Calculated properties

Crystal & Symmetry & Case & Functional & Remark & Result \\
\hline
AgCrTiS4 & I212121 & - & LDA & doubtful: the moment doesn't fit the electron count, so bands are partly filled on this k-mesh & largest on-site spin moment 3.044 μB \\
MnTa₂Se₄ & P1̄ & - & HISS & - & largest on-site spin moment 4.448 μB \\
FeAsO₄ & Pmn2₁ & (100) face, thickness t = 11.6 Å & PBEsol+U & not the ground state & largest on-site spin moment 4.169 μB \\
ordered Ba₀.₂₅Sr₀.₇₅O & Pm3̄m & As_O (next to 6 Sr), 1 out of 16 & PBEsol+SOC & doubtful: differences from other cells or methods may come from unequal k-meshes, smearings or other settings & largest on-site spin moment 0.284 μB \\
Cu₅Co₂ & Immm & (100) face, thickness t = 4.9 Å & r²SCAN & - & largest on-site spin moment 2.022 μB \\
MnCO₃ & P2/c & (010) face, thickness t = 14.3 Å & MS-B86bl & not the ground state & largest on-site spin moment 4.599 μB \\
AcOH & R3̄m & P_O, 1 out of 8 & TM & doubtful: differences from other cells or methods may come from unequal k-meshes, smearings or other settings & largest on-site spin moment 0.291 μB \\
ZnVO3 & P-1 & (001) surface, 10.0 Å film & r²SCAN & - & largest on-site spin moment 0.816 μB \\
TiNdNaO₄ & P4/nmm & - & AK13 & - & largest on-site spin moment 2.780 μB \\
MnCl₂Br₂ & P1̄ & - & r2SCAN+rVV10 & - & largest on-site spin moment 3.036 μB \\
D019 GaFe₃ & - & Mn_Fe, 1 out of 18 & HSE06 & - & largest on-site spin moment 3.738 μB \\
ZnGd₂O₄ & C2/m & - & r²SCAN & - & largest on-site spin moment 6.912 μB \\
mcbirneyite (V₂Cu₃O₈) & - & (001) face, thickness t = 12.1 Å & r²SCAN & - & largest on-site spin moment 0.695 μB \\
RhNiF₆ & R3̄ & - & MVS & - & largest on-site spin moment 1.877 μB \\
Ca2V3O8 & C2/m & - & r2SCAN+rVV10 & - & largest on-site spin moment 0.855 μB \\
VNbTaO₆ & Cm & - & HSE06 & - & largest on-site spin moment 2.673 μB; mixing energy relative to Ta₂VO₆ and Nb₂VO₆ in the C2/m structure -0.097 meV/atom \\
VIn₂O₅ & Cmcm & (001) face, thickness t = 5.1 Å & HSE06 & - & largest on-site spin moment 0.769 μB \\
PtZrHfSe₆ & Cm & Cr_Pt, Cr doping level: 16.7% & HSE06 & - & largest on-site spin moment 3.103 μB \\
Mn2FeCo & R3m & (11-20) surface, 4.9 Å film & PBEsol & doubtful & largest on-site spin moment 2.845 μB \\
CrInCs₂I₆ & Fm3̄m & - & TPSS & not the ground state & largest on-site spin moment 3.095 μB \\
AgRuCa₂O₆ & R3 & - & r²SCAN & - & largest on-site spin moment 1.243 μB \\
Ba2BiTaO6 & R-3 & Lu substituting for Ta, 1 in 4 & r²SCAN & - & largest on-site spin moment 0.185 μB \\
PdGd₂BaO₅ & P4/mbm & (101) face, thickness t = 4.4 Å & PBEsol & - & largest on-site spin moment 6.835 μB \\
MnK₆Te₄ & P6₃mc & - & PBEsol & - & largest on-site spin moment 4.272 μB \\
V₂MnBaLi₂O₈ & P3̄ & - & r²SCAN & - & largest on-site spin moment 4.290 μB \\
PuCl₃ & P6₃/m & (0001) face, thickness t = 4.2 Å & MVS & - & largest on-site spin moment 4.932 μB \\
CoY₂S₂Te₂O₁₄ & P1̄ & - & r²SCAN & - & largest on-site spin moment 2.640 μB \\
Zn₁₇BS₁₈ & R3m & - & r2SCAN-L & doubtful: the moment doesn't fit the electron count, so bands are partly filled on this k-mesh & largest on-site spin moment 0.090 μB \\
ZnN2H4Te & P21 & neutral H vacancy (site 1 of 4), 32-atom cell & r²SCAN & doubtful: the result may have an error that comes from the set-up or the analysis & largest on-site spin moment 0.233 μB \\
CoAg₂ScF₇ & Imma & - & r²SCAN & not the ground state; doubtful: the run may have ended in a false, metastable or unconverged electronic or spin state & largest on-site spin moment 2.657 μB \\
Sn₂GaFe₃ & P6/mmm & - & OFR2 & - & largest on-site spin moment 2.127 μB \\
Mn2CuAs2O8 & P-1 & (001) surface, 6.2 Å film & HSE12 & - & largest on-site spin moment 4.296 μB \\